DFT results

## InGaZnO4 (amorphous, surface OH: 6.9 nm⁻²), band of the Al-O stretch of O bonded to Al and two Zn (one mode per cell) at the reacting site after the step O-H* + O-AlCl2* → (O)2AlCl* + HCl (earlier: AlCl3 monomer binds at O-H and loses Cl as HCl), slab model with a cell area of 1.2 nm²
DFT (PBEsol) results
remark: such values missed their lab check in r2SCAN+rVV10; one small patch, and a learned potential made the glass; other bonds also changed, which the equation doesn't show; the product may have lower forms
harmonic wavenumber: 798 cm-1

## α-cristobalite SiO2(101) slab bearing 4.9 single silanols (≡Si-OH) per square nanometer of surface, band of the torsion of OH bonded to Si (one mode per cell) at the reacting site before the step O-Hf(C5H5)2Cl* + H2O → O-Hf(C5H5)2(OH)* + HCl (earlier: HfCp2Cl2 binds at O-H and loses Cl as HCl), slab model with a cell area of 1.6 nm²
rev-vdW-DF2 results
remark: such values missed their lab check in r2SCAN+rVV10; less sure, as it couples to atoms that were held
harmonic wavenumber: 495 cm-1

## (001) face of silicon (2×1 structure, rest of the surface covered with H), band of the bend of CH bonded to C and Si (the lower in wavenumber of 2 such; one mode per cell) at the reacting site after the step C2H2(g) → C2H2* (at the two atoms of one dimer (bare Si and bare Si)), slab model with a cell area of 2.4 nm²
DFT (PBEsol) results
remark: the product may have lower forms
harmonic wavenumber: 676 cm-1

## p(2×2) asymmetric-dimer phase of bare Ge(100), band of the Hf-N stretch of N bonded to two C and Hf (one mode per cell) at the reacting site after the step Hf(NEtMe)4 → Hf(NEtMe)3* + NEtMe*, slab model with a cell area of 1.3 nm²
rev-vdW-DF2 results
remark: the product may have lower forms
harmonic wavenumber: 514 cm-1

## uncovered (0001) face of ruthenium, loss peak (mostly the symmetric N-H stretch of NH2 bonded to two Ru) in the infrared difference spectrum (after less before, reacting groups only, field normal to the surface, 20 cm-1 line width) of the step NH2* → NH* + H* (earlier: NH2 is adsorbed alone), slab model with a cell area of 1.0 nm²
r2SCAN+rVV10 results
remark: such values missed their lab check in r2SCAN+rVV10; the product may have lower forms
harmonic wavenumber: 3405 cm-1

## ordered Hf0.5Zr0.5O2 in #7, tungsten–hydrogen complex (W_Hf–H_i), polar orthorhombic phase, Hf and Zr in alternate (001) planes, charge +1, C1 symmetry, local vibrational mode: the 2nd highest of 3, a bend or wag of H across its bond to O
RPBE at r2SCAN's lattice results
harmonic wavenumber: 983 cm-1

## HfO2 (amorphous, surface OH: 6.7 nm⁻²), band of the Hf-O stretch of O bonded to two Hf (mixed with the Hf-O stretch of OH bonded to two Hf; one mode per cell) at the reacting site before the step O-H* + O-HfCl3* → (O)2HfCl2* + HCl (earlier: HfCl4 binds at O-H and loses Cl as HCl), slab model with a cell area of 1.2 nm²
r2SCAN+rVV10 results
remark: such values missed their lab check in r2SCAN+rVV10; one small patch, and a learned potential made the glass; less sure, as it couples to atoms that were held
harmonic wavenumber: 442 cm-1
harmonic wavenumber with D in place of H: 438 cm-1

## O/Mo(110) (2×1), 0.5 ML in threefold hollow sites, band of the N-N stretch of NH2 bonded to Mo and N (mixed with the wag of NH2 bonded to Mo and N; one mode per cell) at the reacting site after the step N2H4 → NHNH2* + H* (N2H4 dissociates at a bond to H), slab model with a cell area of 1.1 nm²
DFT (PBEsol) results
remark: such values missed their lab check in r2SCAN+rVV10; the product may have lower forms
harmonic wavenumber: 988 cm-1

## hydroxylated (0001) surface of α-Al2O3 at a bridging OH coverage of 15.3 nm⁻², band of the Al-O stretch of OH bonded to two Al (5 modes per cell) at the reacting site before the step O-H* + O-HfCl3* → (O)2HfCl2* + HCl (earlier: HfCl4 binds at O-H and loses Cl as HCl), slab model with a cell area of 1.4 nm²
DFT (PBEsol) results
remark: such values missed their lab check in r2SCAN+rVV10; less sure, as it couples to atoms that were held
harmonic wavenumber (intensity-weighted mean): 679 cm-1

## β-Si3N4(0001) functionalized with OH at 6.0/nm² and NH at 6.0/nm², band of the bend of NH bonded to two Si (mixed with the torsion of OH bonded to Si; the lower in wavenumber of 2 such; one mode per cell) at the reacting site before the step O-H* + Hf(NMe2)4 → O-Hf(NMe2)3* + HNMe2, slab model with a cell area of 1.5 nm²
rev-vdW-DF2 results
remark: such values missed their lab check in r2SCAN+rVV10
harmonic wavenumber: 817 cm-1

## wurtzite zinc(II) oxide, nitrogen–sulfur complex (NO–SO), charge +2, C1 symmetry, local vibrational mode: the 4th highest of 4, an asymmetric Zn-S-Zn stretch, in a phonon gap
r2SCAN meta-GGA results
remark: its lab check passed, but had no case like this
harmonic wavenumber: 280 cm-1
harmonic wavenumber (¹⁵N in place of ¹⁴N at the defect's N): 280 cm-1
harmonic wavenumber (³⁴S in place of ³²S at the defect's S): 277 cm-1

## alpha-gallium(III) nitride, cadmium–silicon complex (CdGa–SiGa), charge 0, C1 symmetry, local vibrational mode: the highest of 10 found about its light atoms, mainly a stretch of N-Si
r2SCAN meta-GGA results
remark: the defect has a further local mode, which wasn't calculated
harmonic wavenumber: 862 cm-1
harmonic wavenumber (³⁰Si in place of ²⁸Si at the defect's Si): 855 cm-1
harmonic wavenumber (¹⁵N in place of ¹⁴N at an N 1.73 Å from the defect's Si): 842 cm-1